Relaxed structures from a DFT study of interstitial H at the Ga core of the 30° Shockley partial in GaSb (F-43m)

They can include metastable forms and reference structures, such as a clean host or a free molecule. Learned potentials proposed many of the starting structures, and made any amorphous part.

The defect in the perfect supercell (Ga288HSb288, charge +1), relaxed in r2SCAN:
577
Lattice="22.5373 -21.2484 0 22.5373 21.2484 0 0 0 17.3492" pbc="T T T"
Sb 22.533 -18.593 0
Ga 25.035 -17.708 0.002
Sb 17.524 -15.052 0
Sb 25.032 -15.052 0.002
Ga 20.025 -14.164 0.001
Ga 27.531 -14.161 0.011
Sb 12.518 -11.51 -0.001
Sb 20.022 -11.509 0.002
Sb 27.537 -11.507 0.005
Ga 15.02 -10.624 -0.001
Ga 22.521 -10.619 0.005
Ga 30.035 -10.611 0.02
Sb 15.021 -7.967 0
Sb 22.528 -7.965 0.002
Sb 30.045 -7.958 0.004
Ga 10.016 -7.085 -0.001
Ga 17.524 -7.082 -0.001
Ga 25.029 -7.076 0.004
Ga 32.552 -7.08 0.004
Sb 10.017 -4.428 -0.001
Sb 17.527 -4.427 0
Sb 25.036 -4.422 0.002
Sb 32.555 -4.426 0.001
Sb 40.069 -4.426 0
Ga 5.009 -3.545 0
Ga 20.03 -3.54 0
Ga 27.537 -3.528 0.008
Ga 35.059 -3.541 0.001
Sb 5.007 -0.888 0.001
Sb 12.522 -0.885 -0.001
Sb 20.033 -0.885 0
Sb 27.543 -0.876 0.003
Sb 35.058 -0.886 0
Sb 42.57 -0.886 0
Ga -0.002 -0.001 0
Ga 7.51 -0.006 0.002
Ga 15.027 -0.003 0.001
Ga 22.537 0.001 0
Ga 30.05 -0.002 -0.001
Ga 37.562 0 0
Sb 7.511 2.651 0.004
Sb 15.03 2.652 0.003
Sb 22.539 2.656 0
Sb 30.051 2.654 -0.001
Sb 37.56 2.655 0
Ga 10.014 3.536 0.006
Ga 17.534 3.541 0.001
Ga 32.554 3.541 0
Ga 40.063 3.541 0
Sb 10.024 6.191 0.012
Sb 17.536 6.197 0.002
Sb 25.045 6.197 -0.001
Sb 32.553 6.196 0
Ga 12.526 7.086 0.005
Ga 20.041 7.084 0.001
Ga 27.549 7.081 0
Ga 35.056 7.082 -0.001
Sb 12.529 9.74 0.005
Sb 20.043 9.739 0.003
Sb 27.549 9.737 -0.001
Ga 15.035 10.628 0.003
Ga 22.546 10.625 0.002
Ga 30.052 10.623 -0.001
Sb 15.03 13.282 0.002
Sb 22.543 13.28 0.001
Sb 30.051 13.279 -0.001
Ga 17.535 14.168 0.001
Ga 25.046 14.164 0.001
Sb 25.043 16.82 0
Ga 20.035 17.707 0
Ga 21.28 -17.707 2.168
Sb 21.278 -15.051 2.168
Sb 28.795 -15.052 2.169
Ga 16.272 -14.165 2.168
Ga 23.778 -14.162 2.169
Sb 16.269 -11.51 2.168
Sb 23.779 -11.507 2.169
Sb 31.304 -11.505 2.17
Ga 11.267 -10.625 2.168
Ga 18.77 -10.622 2.168
Ga 26.279 -10.616 2.169
Sb 11.267 -7.968 2.168
Sb 18.774 -7.967 2.169
Sb 26.287 -7.962 2.169
Sb 33.809 -7.965 2.17
Ga 13.77 -7.082 2.168
Ga 21.275 -7.079 2.169
Ga 28.791 -7.074 2.169
Ga 36.314 -7.079 2.169
Sb 6.261 -4.429 2.168
Sb 13.771 -4.424 2.168
Sb 21.28 -4.424 2.169
Sb 28.795 -4.42 2.169
Sb 36.312 -4.425 2.169
Ga 8.764 -3.545 2.168
Ga 16.276 -3.543 2.169
Ga 23.783 -3.537 2.169
Ga 31.3 -3.539 2.169
Ga 38.817 -3.54 2.169
Sb 1.251 -0.887 2.168
Sb 8.765 -0.889 2.168
Sb 16.278 -0.887 2.169
Sb 23.788 -0.882 2.169
Sb 31.302 -0.885 2.169
Sb 38.814 -0.885 2.169
Ga 3.754 -0.002 2.168
Ga 11.268 -0.006 2.168
Ga 18.782 0 2.169
Ga 26.289 0.01 2.169
Ga 33.806 0 2.169
Ga 41.318 0 2.168
Sb 11.273 2.65 2.169
Sb 3.752 2.654 2.168
Sb 18.785 2.656 2.169
Sb 26.293 2.662 2.169
Sb 33.806 2.655 2.169
Sb 41.315 2.656 2.168
Ga 6.254 3.539 2.169
Ga 13.776 3.539 2.169
Ga 21.289 3.541 2.169
Ga 28.8 3.539 2.169
Ga 36.309 3.541 2.168
Sb 13.78 6.195 2.169
Sb 21.291 6.197 2.169
Sb 28.8 6.195 2.169
Sb 36.307 6.196 2.168
Ga 8.758 7.088 2.169
Ga 16.284 7.084 2.169
Ga 23.795 7.082 2.169
Ga 31.303 7.082 2.168
Sb 16.285 9.739 2.169
Sb 23.797 9.737 2.169
Sb 31.302 9.738 2.168
Ga 11.272 10.63 2.169
Ga 18.79 10.627 2.169
Ga 26.3 10.623 2.168
Sb 18.786 13.281 2.169
Sb 26.297 13.278 2.168
Ga 21.291 14.166 2.169
Ga 28.8 14.163 2.168
Sb 21.287 16.822 2.169
Ga 23.791 17.706 2.168
Sb 22.533 -18.593 4.336
Ga 25.035 -17.708 4.335
Sb 17.524 -15.051 4.337
Sb 25.032 -15.052 4.335
Ga 20.025 -14.164 4.336
Ga 27.531 -14.161 4.327
Sb 12.518 -11.51 4.338
Sb 20.021 -11.509 4.335
Sb 27.537 -11.507 4.333
Ga 15.02 -10.623 4.337
Ga 22.521 -10.619 4.332
Ga 30.035 -10.611 4.319
Sb 15.021 -7.967 4.337
Sb 22.528 -7.965 4.336
Sb 30.045 -7.958 4.335
Ga 10.016 -7.085 4.337
Ga 17.524 -7.082 4.338
Ga 25.029 -7.076 4.334
Ga 32.552 -7.08 4.335
Sb 10.017 -4.428 4.337
Sb 17.527 -4.427 4.338
Sb 25.036 -4.422 4.337
Sb 32.555 -4.426 4.337
Sb 40.069 -4.426 4.337
Ga 5.009 -3.545 4.336
Ga 12.519 -3.543 4.339
Ga 20.03 -3.54 4.338
Ga 27.537 -3.528 4.331
Ga 35.059 -3.541 4.337
Sb 5.007 -0.888 4.336
Sb 12.522 -0.885 4.338
Sb 20.033 -0.885 4.338
Sb 27.543 -0.876 4.335
Sb 35.058 -0.886 4.338
Sb 42.57 -0.886 4.337
Ga -0.002 -0.001 4.336
Ga 7.51 -0.006 4.335
Ga 15.027 -0.003 4.337
Ga 22.537 0.001 4.338
Ga 30.051 -0.002 4.339
Ga 37.562 0 4.337
Sb 7.511 2.651 4.333
Sb 15.03 2.652 4.335
Sb 22.539 2.656 4.338
Sb 30.051 2.654 4.338
Sb 37.56 2.655 4.337
Ga 10.014 3.536 4.331
Ga 17.534 3.541 4.338
Ga 25.043 3.542 4.34
Ga 32.554 3.541 4.337
Ga 40.063 3.541 4.337
Sb 10.024 6.191 4.326
Sb 17.536 6.197 4.336
Sb 25.045 6.197 4.339
Sb 32.553 6.196 4.337
Ga 12.526 7.086 4.334
Ga 20.041 7.084 4.337
Ga 27.549 7.081 4.338
Ga 35.056 7.082 4.337
Sb 12.529 9.74 4.333
Sb 20.043 9.739 4.335
Sb 27.549 9.737 4.338
Ga 15.035 10.628 4.336
Ga 22.547 10.625 4.336
Ga 30.052 10.622 4.338
Sb 15.03 13.282 4.336
Sb 22.543 13.28 4.336
Sb 30.051 13.279 4.337
Ga 17.535 14.168 4.337
Ga 25.046 14.164 4.336
Sb 25.043 16.82 4.336
Ga 20.035 17.707 4.337
Ga 21.281 -17.707 6.504
Sb 21.278 -15.051 6.505
Sb 28.787 -15.06 6.491
Ga 16.273 -14.165 6.505
Ga 23.778 -14.162 6.5
Sb 16.272 -11.509 6.506
Sb 23.77 -11.506 6.5
Sb 31.312 -11.516 6.465
Ga 11.267 -10.626 6.506
Ga 18.774 -10.623 6.506
Ga 26.266 -10.613 6.485
Sb 11.268 -7.969 6.506
Sb 18.776 -7.968 6.506
Sb 26.285 -7.959 6.5
Sb 33.811 -7.963 6.503
Ga 13.77 -7.084 6.506
Ga 21.278 -7.08 6.506
Ga 36.319 -7.08 6.505
Ga 28.78 -7.05 6.486
Sb 6.261 -4.428 6.505
Sb 13.772 -4.427 6.506
Sb 21.282 -4.425 6.506
Sb 28.791 -4.404 6.498
Sb 36.313 -4.426 6.506
Ga 8.764 -3.545 6.506
Ga 16.276 -3.543 6.506
Ga 23.786 -3.539 6.507
Ga 31.304 -3.546 6.509
Ga 38.817 -3.54 6.506
Sb 1.251 -0.887 6.505
Sb 8.764 -0.886 6.504
Sb 16.279 -0.887 6.506
Sb 23.789 -0.884 6.507
Sb 31.304 -0.89 6.508
Sb 38.814 -0.885 6.506
Ga 3.754 -0.004 6.503
Ga 11.267 -0.004 6.508
Ga 18.782 0 6.507
Ga 26.293 -0.001 6.509
Ga 33.806 0 6.506
Ga 41.318 0 6.505
Sb 3.75 2.652 6.503
Sb 11.275 2.657 6.498
Sb 18.785 2.656 6.506
Sb 26.295 2.655 6.508
Sb 33.806 2.655 6.506
Sb 41.315 2.656 6.505
Ga 6.252 3.532 6.497
Ga 13.783 3.536 6.504
Ga 21.289 3.542 6.507
Ga 28.799 3.539 6.507
Ga 36.309 3.541 6.506
Sb 13.786 6.191 6.495
Sb 21.291 6.198 6.506
Sb 28.799 6.195 6.507
Sb 36.308 6.196 6.506
Ga 8.741 7.085 6.468
Ga 16.29 7.086 6.505
Ga 23.794 7.084 6.506
Ga 31.302 7.081 6.506
Sb 16.295 9.741 6.498
Sb 23.794 9.739 6.506
Sb 31.302 9.737 6.506
Ga 11.278 10.635 6.496
Ga 18.798 10.628 6.503
Ga 26.298 10.623 6.506
Sb 18.79 13.282 6.504
Sb 26.296 13.279 6.506
Ga 21.293 14.167 6.504
Ga 28.8 14.164 6.506
Sb 21.288 16.823 6.505
Ga 23.792 17.706 6.505
Ga 27.517 -14.163 8.636
Ga 29.975 -10.619 8.553
Sb 30.025 -7.962 8.635
Sb 10.05 6.208 8.62
Sb 12.561 9.732 8.644
Sb 22.531 -18.595 8.674
Ga 25.033 -17.711 8.669
Sb 17.524 -15.052 8.674
Sb 25.023 -15.057 8.672
Ga 20.026 -14.165 8.674
Sb 12.519 -11.511 8.675
Sb 20.025 -11.51 8.674
Sb 27.497 -11.515 8.661
Ga 15.021 -10.625 8.675
Ga 22.526 -10.62 8.673
Sb 15.022 -7.968 8.675
Sb 22.53 -7.966 8.675
Ga 10.016 -7.085 8.674
Ga 17.525 -7.083 8.675
Ga 25.033 -7.08 8.672
Ga 32.552 -7.109 8.68
Sb 10.017 -4.428 8.674
Sb 17.528 -4.427 8.675
Sb 25.038 -4.425 8.675
Sb 32.552 -4.445 8.679
Sb 40.072 -4.423 8.674
Ga 5.01 -3.544 8.674
Ga 12.52 -3.544 8.675
Ga 20.031 -3.541 8.675
Ga 27.544 -3.545 8.68
Ga 35.056 -3.546 8.674
Sb 5.007 -0.886 8.673
Sb 12.523 -0.886 8.674
Sb 20.034 -0.885 8.675
Sb 27.546 -0.889 8.678
Sb 35.056 -0.89 8.674
Sb 42.571 -0.885 8.674
Ga -0.001 -0.002 8.673
Ga 7.512 -0.008 8.674
Ga 15.028 -0.004 8.675
Ga 22.537 0.001 8.675
Ga 30.05 -0.004 8.676
Ga 37.561 -0.002 8.674
Sb 7.509 2.656 8.668
Sb 15.032 2.652 8.673
Sb 22.539 2.656 8.675
Sb 30.05 2.652 8.675
Sb 37.559 2.654 8.674
Ga 10.017 3.517 8.674
Ga 17.536 3.541 8.675
Ga 25.043 3.542 8.675
Ga 32.554 3.539 8.675
Ga 40.063 3.541 8.674
Sb 17.539 6.197 8.673
Sb 25.044 6.197 8.675
Sb 32.553 6.195 8.675
Ga 12.57 7.085 8.674
Ga 20.043 7.085 8.674
Ga 27.548 7.081 8.675
Ga 35.056 7.081 8.674
Sb 20.042 9.74 8.674
Sb 27.548 9.737 8.675
Ga 15.061 10.635 8.669
Ga 22.546 10.626 8.675
Ga 30.051 10.622 8.675
Sb 15.038 13.289 8.674
Sb 22.542 13.282 8.674
Sb 30.05 13.279 8.674
Ga 17.542 14.17 8.672
Ga 25.046 14.165 8.674
Sb 25.044 16.822 8.674
Ga 20.038 17.709 8.674
Ga 21.282 -17.706 10.843
Sb 21.278 -15.051 10.843
Sb 28.733 -15.04 10.844
Ga 16.273 -14.166 10.843
Ga 23.779 -14.162 10.843
Sb 16.272 -11.511 10.843
Sb 23.777 -11.508 10.844
Sb 31.303 -11.195 10.844
Ga 11.267 -10.626 10.843
Ga 18.774 -10.623 10.843
Ga 26.274 -10.612 10.844
H 31.307 -9.479 10.842
Sb 11.268 -7.969 10.843
Sb 18.777 -7.968 10.843
Sb 26.286 -7.962 10.844
Sb 33.855 -7.963 10.844
Ga 13.771 -7.084 10.843
Ga 21.279 -7.08 10.844
Ga 28.8 -7.108 10.844
Ga 36.34 -7.052 10.844
Sb 6.261 -4.428 10.843
Sb 13.773 -4.427 10.843
Sb 21.282 -4.425 10.844
Sb 28.801 -4.444 10.844
Sb 36.324 -4.406 10.844
Ga 8.765 -3.546 10.843
Ga 16.276 -3.543 10.843
Ga 23.786 -3.54 10.844
Ga 31.301 -3.549 10.844
Ga 38.828 -3.53 10.843
Sb 1.253 -0.883 10.843
Sb 8.765 -0.887 10.843
Sb 16.279 -0.887 10.844
Sb 23.789 -0.885 10.844
Sb 31.302 -0.892 10.844
Sb 38.819 -0.878 10.843
Ga 3.759 -0.003 10.843
Ga 11.269 -0.008 10.843
Ga 18.783 0 10.844
Ga 26.292 0.001 10.844
Ga 33.805 -0.004 10.843
Ga 41.322 0.004 10.843
Sb 3.745 2.658 10.843
Sb 11.277 2.656 10.843
Sb 18.785 2.656 10.844
Sb 26.294 2.656 10.844
Sb 33.805 2.652 10.843
Sb 41.317 2.659 10.843
Ga 6.258 3.518 10.843
Ga 13.787 3.533 10.844
Ga 21.289 3.542 10.844
Ga 28.799 3.539 10.843
Ga 36.308 3.539 10.843
Sb 13.796 6.189 10.844
Sb 21.29 6.198 10.844
Sb 28.799 6.195 10.843
Sb 36.308 6.195 10.843
Ga 8.764 6.696 10.843
Ga 16.299 7.087 10.844
Ga 23.794 7.084 10.844
Ga 31.302 7.081 10.843
Sb 16.292 9.741 10.844
Sb 23.794 9.739 10.844
Sb 31.302 9.737 10.843
Ga 11.417 10.628 10.844
Ga 18.797 10.629 10.844
Ga 26.298 10.623 10.843
Sb 18.789 13.284 10.844
Sb 26.296 13.279 10.843
Ga 21.294 14.169 10.843
Ga 28.8 14.163 10.843
Sb 21.29 16.825 10.843
Ga 23.794 17.708 10.843
Sb 22.531 -18.595 13.012
Ga 25.033 -17.711 13.017
Sb 17.524 -15.052 13.012
Sb 25.023 -15.056 13.014
Ga 20.026 -14.165 13.013
Sb 12.519 -11.511 13.011
Sb 20.025 -11.51 13.012
Sb 27.497 -11.515 13.027
Ga 15.021 -10.625 13.011
Ga 22.525 -10.62 13.014
Sb 15.022 -7.969 13.011
Sb 22.531 -7.966 13.013
Ga 10.016 -7.085 13.011
Ga 17.525 -7.083 13.012
Ga 25.033 -7.08 13.015
Ga 32.552 -7.108 13.008
Sb 10.017 -4.428 13.012
Sb 17.528 -4.427 13.012
Sb 25.038 -4.425 13.013
Sb 32.552 -4.445 13.008
Sb 40.072 -4.423 13.013
Ga 5.01 -3.544 13.012
Ga 12.52 -3.544 13.011
Ga 20.031 -3.541 13.012
Ga 27.544 -3.545 13.008
Ga 35.056 -3.546 13.013
Sb 5.007 -0.886 13.013
Sb 12.523 -0.886 13.012
Sb 20.033 -0.885 13.012
Sb 27.546 -0.889 13.009
Sb 35.056 -0.89 13.013
Sb 42.571 -0.885 13.012
Ga -0.001 -0.002 13.013
Ga 7.512 -0.008 13.011
Ga 15.028 -0.004 13.012
Ga 22.537 0.001 13.012
Ga 30.05 -0.004 13.011
Ga 37.561 -0.002 13.012
Sb 7.508 2.656 13.018
Sb 15.032 2.652 13.014
Sb 22.539 2.656 13.012
Sb 30.05 2.652 13.011
Sb 37.559 2.654 13.012
Ga 10.017 3.518 13.012
Ga 17.536 3.541 13.012
Ga 25.043 3.542 13.012
Ga 32.554 3.539 13.011
Ga 40.063 3.541 13.012
Sb 17.538 6.197 13.015
Sb 25.044 6.197 13.012
Sb 32.553 6.195 13.011
Ga 12.57 7.084 13.014
Ga 20.043 7.085 13.013
Ga 27.548 7.081 13.012
Ga 35.056 7.081 13.011
Sb 12.561 9.732 13.045
Sb 20.042 9.74 13.013
Sb 27.548 9.737 13.012
Ga 15.061 10.635 13.019
Ga 22.546 10.626 13.012
Ga 30.051 10.622 13.011
Sb 15.038 13.289 13.013
Sb 22.542 13.282 13.012
Sb 30.05 13.279 13.012
Ga 17.542 14.17 13.015
Ga 25.046 14.165 13.012
Sb 25.044 16.822 13.012
Ga 20.038 17.709 13.013
Ga 27.518 -14.163 13.051
Ga 29.975 -10.619 13.135
Sb 30.026 -7.962 13.052
Sb 10.05 6.209 13.067
Ga 21.281 -17.707 15.182
Sb 21.278 -15.051 15.181
Sb 28.786 -15.06 15.196
Ga 16.273 -14.165 15.18
Ga 23.778 -14.162 15.186
Sb 16.272 -11.509 15.18
Sb 23.77 -11.507 15.187
Sb 31.312 -11.516 15.223
Ga 11.267 -10.626 15.18
Ga 18.774 -10.623 15.181
Ga 26.266 -10.613 15.202
Sb 11.268 -7.969 15.18
Sb 18.776 -7.968 15.181
Sb 26.285 -7.959 15.187
Sb 33.811 -7.963 15.185
Ga 13.77 -7.084 15.179
Ga 21.278 -7.08 15.181
Ga 36.319 -7.08 15.182
Ga 28.78 -7.05 15.201
Sb 6.261 -4.428 15.181
Sb 13.772 -4.427 15.18
Sb 21.282 -4.425 15.181
Sb 28.791 -4.404 15.19
Sb 36.312 -4.426 15.181
Ga 8.764 -3.545 15.18
Ga 16.276 -3.543 15.18
Ga 23.786 -3.539 15.181
Ga 31.304 -3.546 15.178
Ga 38.817 -3.54 15.181
Sb 1.251 -0.887 15.181
Sb 8.764 -0.886 15.182
Sb 16.279 -0.887 15.181
Sb 23.789 -0.884 15.18
Sb 31.304 -0.889 15.179
Sb 38.814 -0.885 15.181
Ga 3.754 -0.004 15.183
Ga 11.267 -0.004 15.178
Ga 18.782 0 15.181
Ga 26.293 -0.001 15.179
Ga 33.806 0 15.181
Ga 41.318 0 15.18
Sb 3.75 2.652 15.184
Sb 11.275 2.658 15.188
Sb 18.785 2.656 15.181
Sb 26.295 2.655 15.179
Sb 33.806 2.655 15.18
Sb 41.315 2.656 15.181
Ga 6.252 3.532 15.19
Ga 13.783 3.536 15.183
Ga 21.289 3.542 15.181
Ga 28.799 3.539 15.18
Ga 36.309 3.541 15.18
Sb 13.786 6.191 15.193
Sb 21.291 6.198 15.182
Sb 28.799 6.195 15.18
Sb 36.308 6.196 15.18
Ga 8.741 7.085 15.22
Ga 16.29 7.086 15.183
Ga 23.794 7.084 15.18
Ga 31.302 7.081 15.18
Sb 16.295 9.741 15.19
Sb 23.794 9.739 15.181
Sb 31.302 9.737 15.18
Ga 11.278 10.636 15.192
Ga 18.798 10.628 15.185
Ga 26.298 10.623 15.18
Sb 18.79 13.282 15.183
Sb 26.296 13.279 15.181
Ga 21.293 14.167 15.182
Ga 28.8 14.164 15.18
Sb 21.288 16.822 15.181
Ga 23.792 17.706 15.181
Ga 12.519 -3.542 17.347
Ga 25.043 3.542 17.347
